Calculated properties

Crystal	Symmetry	Functional	Result
Mn2Ni3P3	I4/mmm	r2SCAN+rVV10	ρ_calc 6.15 g/cm3; decomposition energy (negative if stable) 48 meV per atom; crystal binding energy relative to isolated atoms 4.61 eV/atom; electronic DOS g(E_F) 0.41 per eV per atom
Cs3Ac2Br9	P321	DFT (PBE)	ρ_calc 3.79 g/cm3; decomposition energy (negative if stable) 64 meV per atom; crystal binding energy relative to isolated atoms 3.51 eV/atom
KVWCl6	R3	r2SCAN+U+rVV10	ρ_calc 3.28 g/cm3; decomposition energy (negative if stable) 19 meV per atom
ZrCu2P2	P-3m1	r2SCAN+rVV10	ρ_calc 6.10 g/cm3; decomposition energy (negative if stable) -79 meV per atom; crystal binding energy relative to isolated atoms 5.05 eV/atom; electronic DOS g(E_F) 0.12 per eV per atom
K2ThAs2	P-3m1	DFT (PBE)	ρ_calc 3.74 g/cm3; decomposition energy (negative if stable) 58 meV per atom; crystal binding energy relative to isolated atoms 3.54 eV/atom; electronic DOS g(E_F) 0.38 per eV per atom
CdNi2O4	Imma	r2SCAN+U	ρ_calc 6.34 g/cm3; decomposition energy (negative if stable) 34 meV per atom; electronic DOS g(E_F) 0.40 per eV per atom
RuTcI6	R3	r2SCAN+rVV10	ρ_calc 5.99 g/cm3; decomposition energy (negative if stable) -9 meV per atom; crystal binding energy relative to isolated atoms 2.95 eV/atom
KVCl3	P6_3/mmc	r2SCAN+U	ρ_calc 2.58 g/cm3; decomposition energy (negative if stable) -18 meV per atom